Computed values

r2SCAN+U+rVV10 shifted to the HSE06 gap predicts that RbNiRhBr6 in No. 149 has a no(589 nm) of 2.17 and a refractive index nc at 589 nm of 2.03.
r2SCAN+rVV10 predicts that Ba3PuSe7 in No. 44 has a ⟨V_Bader⟩(Ba) of 27.1 Å^3, a ⟨V_Bader⟩(Pu) of 19.5 Å^3 and a ⟨V_Bader⟩(Se) of 33.6 Å^3.
r²SCAN predicts that BaAgIn3 in No. 63 has a Drude plasma frequency of 4.66 eV, a root-mean-square Fermi velocity of 7.56 ×10⁵ m/s, a λ × ρ0 of 18.3 ×10⁻¹⁶ Ω m², a min. plasma freq. of 4.15 eV, a maximum plasma energy ħω_p of 5.09 eV and a ρλ along the most favorable axis of 15.7 ×10⁻¹⁶ Ω m².
r²SCAN gives Li3PrPm2Se6 in C2/m (remark: 4f levels left out) an energy above the hull (EAH) of 5 meV/atom and a density ρ of 5.15 g cm⁻³.
r²SCAN gives Mg2In3Bi in No. 2 an electronic DOS at the Fermi energy of 0.35 per eV per atom.
r²SCAN gives LaNi2SbAs in No. 129 a partial DOS of As 4p states at EF per eV and As atom of 0.18.
r²SCAN predicts that Y2AgAu3 in No. 164 has a principal component of the electric field gradient at the silver site of -2.26 ×10²¹ V/m² and a quadrupole asymmetry parameter for silver of 0.00.
r²SCAN gives CaPt8P2 in C2/m a Bader partial charge averaged over Ca sites of 1.48 e, a Bader partial charge averaged over Pt sites of -0.28 e and a Bader partial charge averaged over P sites of 0.39 e.
r²SCAN predicts that Ta2Mn3Ge in No. 194 has a principal component of the electric field gradient at the tantalum site of -4.83 ×10²¹ V/m², a quadrupole asymmetry parameter for tantalum of 0.00, an abs(CQ) for Ta of 370 MHz, a highest-frequency Ta NQR line of 79.3 MHz, a principal component of the electric field gradient at the manganese site of -3.68 ×10²¹ V/m² and a quadrupole asymmetry parameter for manganese of 0.87.
r2SCAN+rVV10 gives RhV2Te6 in No. 12 a Bader partial charge averaged over Rh sites of -0.19 e, a Bader partial charge averaged over V sites of 1.12 e and a Bader partial charge averaged over Te sites of -0.34 e.
r2SCAN+rVV10 gives C4H8BF4LiO in No. 14 an electron m* at 7° relative to the c axis of 1.1 m₀, an electron effective mass along the b axis of 1.5 m₀ and a conduction-band effective mass 7° off the bc-plane normal of 1.6 m₀.
r²SCAN predicts that Ca2Au2In3Ga in No. 8 has a Drude plasma frequency of 4.39 eV, a root-mean-square Fermi velocity of 7.80 ×10⁵ m/s, a λ × ρ0 of 21.4 ×10⁻¹⁶ Ω m², a min. plasma freq. of 3.71 eV, a maximum plasma energy ħω_p of 5.13 eV and a ρλ along the most favorable axis of 16.1 ×10⁻¹⁶ Ω m².
GW (G0W0 from r2SCAN) predicts that KNaMg2Si4O10F2 in No. 12 has a calculated Eg (direct) of 9.25 eV, a VBM quasiparticle weight Z of 0.82 and a quasiparticle weight at the conduction band minimum of 0.88.
In experiments on Cs2AgSbBr6 (Fm-3m), the band gap is 1.64 eV (double perovskite, indirect). r2SCAN with spin–orbit coupling predicts that cubic Cs2AgSbBr6 has a r²SCAN energy gap with spin-orbit interaction of 1.02 eV.
r²SCAN predicts that Li2NiP2 in No. 127 has an unscreened Drude plasma energy of 3.83 eV, a minimum unscreened plasma energy over polarizations of 3.11 eV, a position of the lowest plasmon resonance of 18.14 eV, a solar absorptance of an opaque sample of 64 %, a VLT (10 nm film) of 54 % and an energy width ΔE of the hyperbolic window of 0.00 eV.
r2SCAN+rVV10 shifted to the HSE06 gap predicts that Na2SbBr5 in No. 5 has a refractive index at 589 nm for light polarized almost perpendicular to the bc plane of 2.18, a n (λ = 589 nm, E at 5° to c) of 2.24 and an index of refraction along b at a wavelength of 589 nm of 4.30.
r2SCAN+rVV10 shifted to the HSE06 gap predicts that YCl3 in P-31c has a no(589 nm) of 1.77 and a refractive index nc at 589 nm of 1.73.
r²SCAN predicts that Ra3Ni2H12 in P-3m1 has a Drude plasma frequency of 0.60 eV, a root-mean-square Fermi velocity of 2.04 ×10⁵ m/s, a λ × ρ0 of 308 ×10⁻¹⁶ Ω m², a min. plasma freq. of 0.35 eV, a maximum plasma energy ħω_p of 0.69 eV and a ρλ along the most favorable axis of 242 ×10⁻¹⁶ Ω m².
r²SCAN gives La3Rh7Au2 in No. 166 an elastic shear modulus of 46.9 GPa, an elastic modulus of 128 GPa, a Poisson's ratio ν of 0.36, a density ρ of 11.3 g cm⁻³, a bulk modulus of elasticity of 152 GPa and a universal anisotropic index of 0.91.
r²SCAN gives FeCo4Ge in No. 12 a K0 of 183 GPa.
r²SCAN predicts that TiVGeC in No. 164 has an unscreened Drude plasma energy of 4.00 eV, a minimum unscreened plasma energy over polarizations of 2.89 eV, a position of the lowest plasmon resonance of 20.98 eV, a solar absorptance of an opaque sample of 45 %, a VLT (10 nm film) of 27 % and an energy width ΔE of the hyperbolic window of 0.00 eV.
r²SCAN predicts that Gd2HfN3 in No. 164 has a VLT (10 nm film) of 86 %, an energy width ΔE of the hyperbolic window of 0.00 eV and an interband ε2 averaged over 800–2500 nm of 11.
r²SCAN gives Cs(H3PO4)(H2PO4) in No. 14 a principal component of the electric field gradient at the cesium site of 3.02 ×10²¹ V/m², a quadrupole asymmetry parameter for cesium of 0.17, an abs(CQ) for Cs of 0.250 MHz and a highest-frequency Cs NQR line of 0.054 MHz.
r²SCAN predicts that La3Pd7Ga2 in No. 139 has an imaginary part of the dielectric constant due to interband transitions at 0.5 eV of 48, an imaginary part of the dielectric constant due to interband transitions at 0.75 eV of 36, an imaginary part of the dielectric constant due to interband transitions at 1 eV of 25, an imaginary part of the dielectric constant due to interband transitions at 1.25 eV of 18, an imaginary part of the dielectric constant due to interband transitions at 1.5 eV of 19 and an imaginary part of the dielectric constant due to interband transitions at 2 eV of 17.
r²SCAN predicts that Sc4Ru3Ge in No. 166 has a number of electrons in occupied 3d states per Sc atom of 1.8, an occupied Sc 3d band centre relative to EF of -2.09 eV, a number of electrons in occupied 4d states per Ru atom of 7.5, an occupied Ru 4d band centre relative to EF of -2.03 eV, a number of electrons in occupied 4s states per Ge atom of 1.4 and an occupied Ge 4s band centre relative to EF of -9.08 eV.
r²SCAN gives MgCuP in No. 216 an elastic shear modulus of 43.0 GPa, an elastic modulus of 111 GPa, a Poisson's ratio ν of 0.29, a density ρ of 4.05 g cm⁻³, a bulk modulus of elasticity of 86.6 GPa and a universal anisotropic index of 0.00.
r2SCAN+rVV10 gives PdSnTe3 in No. 12 a density of states effective mass for electrons of 1.5 m₀, a Nc at room temperature of 4.5e+19 per cm³, a ΔE to next CB of 0.24 eV, an effective mass of holes of 0.83 m₀, a hole DOS effective mass of 1.3 m₀ and a valence band effective density of states Nv at room temperature of 3.7e+19 per cm³.
r²SCAN gives CrRu3P2 in Pmc21 a ΔEf of -0.52 eV atom⁻¹.
r²SCAN predicts that Pr2Co2Al in No. 71 has a number of electrons in occupied 5d states per Pr atom of 2.4, an occupied Pr 5d band centre relative to EF of -1.91 eV, a number of electrons in occupied 3d states per Co atom of 7.8, an occupied Co 3d band centre relative to EF of -2.05 eV, a number of electrons in occupied 3p states per Al atom of 2.4 and an occupied Al 3p band centre relative to EF of -2.18 eV.
HSE06 gives Ag2CdZn3Ga2S8 in No. 1 a calculated energy band gap of 2.67 eV.
r²SCAN predicts that MgAl in No. 63 has a Bader partial charge averaged over Mg sites of 1.44 e and a Bader partial charge averaged over Al sites of -1.44 e.
HSE06 gives Ag2Cu3F8 in No. 12 a calculated Eg (direct) of 3.67 eV.